First-principles data

Q: What does HSE06 (partly with r2SCAN force constants) + T-matrix and Boltzmann transport give for a substitutional Pt impurity at the C site (Pt_C) in 4H-silicon carbide (4H phase, carbon k position, q = +2, 1×10²⁶ defects/m³, orientation-averaged, no scattering by free electrons or holes) (remark: the same calculation in r2SCAN missed its lab check on dopants that give free carriers; from a small supercell, whose images affect the defect strongly)?
A: The lattice thermal conductivity at 300 K (with only the defect's mass change) is 135 W/(m K).

Task: estimate the HSE06 (partly with r2SCAN force constants) + T-matrix and Boltzmann transport result for a substitutional Ag impurity at the In site (Ag_In) in bixbyite indium oxide (Ia3̄) (In position of site symmetry C2, charge state 0) (remark: the same calculation in r2SCAN missed its lab check; the change in the bonds probably reaches beyond the atoms calculated).
Answer: lattice thermal conductivity at 300 K (1e17 defects/cm³) 12.8 W/(m K), lattice thermal conductivity at 300 K (1e18 defects/cm³) 12.7 W/(m K), lattice thermal conductivity at 300 K (1e19 defects/cm³) 12.7 W/(m K), lattice thermal conductivity at 300 K (1e20 defects/cm³) 12.2 W/(m K) and lattice thermal conductivity at 300 K (1e21 defects/cm³) 9.48 W/(m K)

Q: What does PBEsol (partly with r2SCAN force constants) + T-matrix and Boltzmann transport give for a substitutional S impurity at the O site (S_O) in α-alumina (charge state 0, defect concentration 1×10²⁰ cm⁻³, orientational average) (remark: the same calculation in r2SCAN missed its lab check)?
A: The lattice thermal conductivity at 300 K (free paths limited by boundaries to 20 nm) is 10.9 W/(m K), the lattice thermal conductivity at 300 K (free paths limited by boundaries to 100 nm) is 17.7 W/(m K) and the lattice thermal conductivity at 300 K (free paths limited by boundaries to 1000 nm) is 26.2 W/(m K).

Q: What does r2SCAN + T-matrix and Boltzmann transport give for a substitutional Re impurity at the Al site (Re_Al) in 2H-aluminum nitride (charge state 0, defect concentration 1×10²⁰ cm⁻³, orientational average) (remark: this method missed its lab check)?
A: The lattice thermal conductivity at 300 K (free paths limited by boundaries to 20 nm) is 27.1 W/(m K), the lattice thermal conductivity at 300 K (free paths limited by boundaries to 100 nm) is 51.0 W/(m K) and the lattice thermal conductivity at 300 K (free paths limited by boundaries to 1000 nm) is 70.8 W/(m K).

Task: estimate the PBEsol (partly with r2SCAN force constants) + T-matrix and Boltzmann transport result for a substitutional P impurity at the B site (P_B) in c-boron nitride (q = +1, 1 unpaired spin, defect density 1e20 cm⁻³, without phonon-carrier scattering) (remark: the same calculation in r2SCAN missed its lab check on dopants that give free carriers; the defect's scattering is probably a little low; leaves out scattering by the defect's spin or reorientation).
Answer: lattice thermal conductivity at 300 K (with only the defect's force-constant change) 611 W/(m K)

Task: estimate the HSE06 (partly with r2SCAN force constants) + T-matrix and Boltzmann transport result for a substitutional Li impurity at the Ga site (Li_Ga) in beta-gallium oxide (Ga_tet site, -2 charge state, n_def = 1×10²⁰ cm⁻³, scattering by free carriers not included, isotropic average) (remark: the same calculation in r2SCAN missed its lab check on dopants that give free carriers; the change in the bonds probably reaches beyond the atoms calculated).
Answer: lattice thermal conductivity at 300 K (with only the defect's mass change) 15.6 W/(m K)

Q: What does r2SCAN + T-matrix and Boltzmann transport give for a substitutional Mn atom (Mn_Si) in diamond cubic silicon (uncharged, 3 unpaired e⁻) (remark: this method missed its lab check; leaves out scattering by the defect's spin or reorientation; rough, as it's largely extrapolated to long waves; rough, as its electronic state depends on the k-points; sensitive to a small gap between the defect's levels)?
A: The lattice thermal conductivity at 300 K (1e21 defects/cm³) is 9.14 W/(m K).

Task: estimate the PBEsol (partly with r2SCAN force constants) + T-matrix and Boltzmann transport result for Pt on Mg's site in MgO (Fm-3m) (charge +2, no free-carrier scattering, 1e20 defects/cm³) (remark: the same calculation in r2SCAN missed its lab check on dopants that give free carriers).
Answer: lattice thermal conductivity at 300 K (with only the defect's mass change) 41.9 W/(m K)

Task: estimate the r2SCAN + T-matrix and Boltzmann transport result for Ta on Al's site in zinc-blende AlP (F-43m) (neutral, 2 unpaired electrons) (remark: this method missed its lab check; leaves out scattering by the defect's spin or reorientation).
Answer: lattice thermal conductivity at 300 K (1e17 defects/cm³) 105 W/(m K), lattice thermal conductivity at 300 K (1e18 defects/cm³) 97.8 W/(m K), lattice thermal conductivity at 300 K (1e19 defects/cm³) 77.2 W/(m K), lattice thermal conductivity at 300 K (1e20 defects/cm³) 38.8 W/(m K) and lattice thermal conductivity at 300 K (1e21 defects/cm³) 11.3 W/(m K)

Q: What does r2SCAN + T-matrix and Boltzmann transport give for a substitutional Ge impurity at the As site (Ge_As) in cubic gallium arsenide (defects of charge -1 at 1 × 10²⁰ cm⁻³, no scattering by free electrons or holes) (remark: this method missed its lab check on dopants that give free carriers; the defect's scattering is probably a little low; the change in the bonds probably reaches beyond the atoms calculated)?
A: The lattice thermal conductivity at 300 K (free paths limited by boundaries to 20 nm) is 6.85 W/(m K), the lattice thermal conductivity at 300 K (free paths limited by boundaries to 100 nm) is 15.4 W/(m K) and the lattice thermal conductivity at 300 K (free paths limited by boundaries to 1000 nm) is 29.0 W/(m K).

Q: What does PBEsol (partly with r2SCAN force constants) + T-matrix and Boltzmann transport give for C on Ga's site in zinc-blende GaP (F-43m) (charge -1, C relaxed off the site, no free-carrier scattering, 1e20 defects/cm³) (remark: the same calculation in r2SCAN missed its lab check on dopants that give free carriers; the defect's scattering is probably a little low; from a small supercell, whose images affect the defect strongly)?
A: The lattice thermal conductivity at 300 K (free paths limited by boundaries to 20 nm) is 5.74 W/(m K), the lattice thermal conductivity at 300 K (free paths limited by boundaries to 100 nm) is 11.2 W/(m K) and the lattice thermal conductivity at 300 K (free paths limited by boundaries to 1000 nm) is 20.8 W/(m K).

Q: What does r2SCAN + T-matrix and Boltzmann transport give for Er on C's site in C (Fd-3m) (charge -1, no free-carrier scattering, 1e20 defects/cm³) (remark: this method missed its lab check on dopants that give free carriers)?
A: The lattice thermal conductivity at 300 K (with only the defect's mass change) is 500 W/(m K) and the lattice thermal conductivity at 300 K (with only the defect's force-constant change) is 480 W/(m K).